[r2SCAN+rVV10] rhombohedral LaAu3Te3 (lanthanum gold telluride) [R-3, #148]: mean Bader charge (La) = 1.71 e, mean Bader charge (Au) = -0.34 e, mean Bader charge (Te) = -0.23 e
[r²SCAN] cubic YBe13 intermetallic [Fm-3c, #226]: mean Bader charge (Y) = 1.62 e, mean Bader charge (Be) = -0.12 e
[r²SCAN] monoclinic Ca2Mg3Pt2In intermetallic [Cm, #8]: mean Bader charge (Ca) = 1.36 e, mean Bader charge (Mg) = 1.22 e, mean Bader charge (Pt) = -2.93 e, mean Bader charge (In) = -0.51 e
[r²SCAN] monoclinic GaPO4 [P2_1, #4]: mean Bader charge (Ga) = 2.09 e, mean Bader charge (P) = 3.92 e, mean Bader charge (O) = -1.50 e
[r²SCAN] tetragonal Er5Au2Bi intermetallic [I4/mcm, #140]: mean Bader charge (Er) = 1.36 e, mean Bader charge (Au) = -2.35 e, mean Bader charge (Bi) = -1.97 e
[r2SCAN+rVV10] La3PtBi [Pnma]: mean Bader charge (La) = 1.28 e, mean Bader charge (Pt) = -2.17 e, mean Bader charge (Bi) = -1.67 e
[r2SCAN+rVV10] orthorhombic CrSBr [Pmmn, #59]: mean Bader charge (Cr) = 1.43 e, mean Bader charge (S) = -0.91 e, mean Bader charge (Br) = -0.52 e
[r²SCAN] monoclinic Mo2Ga2Al7 intermetallic [C2/m, #12]: mean Bader charge (Mo) = -2.10 e, mean Bader charge (Ga) = -1.34 e, mean Bader charge (Al) = 0.98 e
[r²SCAN] tetragonal Zr8Sn intermetallic [I4/mmm, #139]: mean Bader charge (Zr) = 0.21 e, mean Bader charge (Sn) = -1.63 e
[r²SCAN] YbRu2Al10 [Cmcm]: mean Bader charge (Yb) = 1.34 e, mean Bader charge (Ru) = -5.39 e, mean Bader charge (Al) = 0.94 e
[r²SCAN] rhombohedral Sc2Co3Pt intermetallic [R-3m, #166]: mean Bader charge (Sc) = 1.54 e, mean Bader charge (Co) = -0.45 e, mean Bader charge (Pt) = -1.73 e
[r²SCAN] monoclinic AgCu2O2(SO4)2 [C2/m, #12]: mean Bader charge (Ag) = 0.87 e, mean Bader charge (Cu) = 1.42 e, mean Bader charge (S) = 4.03 e, mean Bader charge (O) = -1.18 e
[r²SCAN] SrCu4Ga2 [I4/mcm]: mean Bader charge (Sr) = 1.34 e, mean Bader charge (Cu) = -0.30 e, mean Bader charge (Ga) = -0.08 e
[r2SCAN+rVV10] C14H10N4 [P-1]: mean Bader charge (C) = 0.13 e, mean Bader charge (H) = 0.10 e, mean Bader charge (N) = -0.71 e
[r2SCAN+rVV10] rhombohedral K4LaNp3S8 (potassium lanthanum neptunium sulfide) [R-3m, #166]: mean Bader charge (K) = 0.80 e, mean Bader charge (La) = 1.89 e, mean Bader charge (Np) = 1.88 e, mean Bader charge (S) = -1.34 e
[r2SCAN+rVV10] Bi3InS6 [R3m]: mean Bader charge (Bi) = 1.32 e, mean Bader charge (In) = 1.40 e, mean Bader charge (S) = -0.89 e
[r²SCAN] hexagonal MgZr6Sb2 (magnesium zirconium antimonide) [P-62m, #189]: mean Bader charge (Zr) = 0.46 e, mean Bader charge (Sb) = -1.85 e
[r²SCAN] monoclinic Ca4LaO(BO3)3 [Cm, #8]: mean Bader charge (Ca) = 1.62 e, mean Bader charge (La) = 2.17 e, mean Bader charge (B) = 2.40 e, mean Bader charge (O) = -1.58 e
[r²SCAN] triclinic Ni8Pt6Al intermetallic [P-1, #2]: mean Bader charge (Ni) = 0.25 e, mean Bader charge (Pt) = -0.69 e, mean Bader charge (Al) = 2.16 e
[r²SCAN] trigonal NiPtSn2 intermetallic [P-3m1, #164]: mean Bader charge (Ni) = -0.28 e, mean Bader charge (Pt) = -1.07 e, mean Bader charge (Sn) = 0.68 e
[r2SCAN+rVV10] C3H7N5O6 [P-1]: mean Bader charge (C) = 1.56 e, mean Bader charge (H) = 0.59 e, mean Bader charge (O) = -0.91 e, mean Bader charge (N) = -0.67 e
[r2SCAN+U] Li2MnFe(BO3)2 [Cc]: mean Bader charge (Li) = 0.90 e, mean Bader charge (Mn) = 1.52 e, mean Bader charge (Fe) = 1.46 e, mean Bader charge (B) = 2.41 e, mean Bader charge (O) = -1.60 e
[r²SCAN] orthorhombic Sc6Pd5Ga intermetallic [Cmmm, #65]: mean Bader charge (Sc) = 1.58 e, mean Bader charge (Pd) = -1.65 e, mean Bader charge (Ga) = -1.23 e
[r²SCAN] Na3Mg2NpSe6 [C2/m]: mean Bader charge (Na) = 0.86 e, mean Bader charge (Mg) = 1.69 e, mean Bader charge (Np) = 1.92 e, mean Bader charge (Se) = -1.31 e